antiparallel heterostructure with CdI₂-type ZnBr₂ as the upper layer and SnS₂ as the lower layer, AbC AcB stacked, stacking sequence read from the bottom up, capital letters denote anions, lattice-matched by strain by HSE06-D3(BJ) on r2SCAN+rVV10 geometries (remark: not checked against measurements) => electrostatic potential step (vacuum above minus below) 79.9 mV
bilayer of BiTeI (Te-Bi-I from the bottom) midway between AbC AbC and AbC BcA stacking, stacking order: bottom → top, anions: uppercase by HSE06-D3(BJ) on r2SCAN+rVV10 geometries (remark: not checked against measurements) => electrostatic potential step (vacuum above minus below) -899.4 mV
PtSSe (S-Pt-Se from the bottom) on HfS₂ bilayer with the HfS₂ layer on AbC and the PtSSe layer on BcA sites, stacking sequence read from the bottom up, capital letters denote anions, lattice-matched by strain by rev-vdW-DF2 (remark: not checked against measurements) => electrostatic potential step (vacuum above minus below) 666.5 mV, interlayer shear mode of rigid layers 12.3 cm-1, interlayer breathing mode of rigid layers 29.3 cm-1
bilayer of CdI₂-type ZnBr₂ on SnSe₂ with parallel layers in AbC/BcA stacking, stacking sequence read from the bottom up, capital letters denote anions, lattice-matched by strain by optB86b-vdW (remark: not checked against measurements) => electrostatic potential step (vacuum above minus below) 97.6 mV, interlayer shear mode of rigid layers 12.6 cm-1, interlayer breathing mode of rigid layers 27.1 cm-1